Q: What does r2SCAN+rVV10 give for a shorted capacitor of wurtzite Al0.75Sc0.25N (0001) between Cu(111) electrodes (8 cation planes thick, ordered alloy with zigzag chains of the rarer cation, fcc Cu strained to fit the film, abrupt single-domain model, at the interface that the polarization points away from) (remark: not checked against measurements)?
A: The areal density of contacts from the film's Sc to the electrode's Cu is 11.1 per nm², the shortest length of contacts from the film's Sc to the electrode's Cu is 2.75 Å and the mean length of contacts from the film's Sc to the electrode's Cu is 3.03 Å.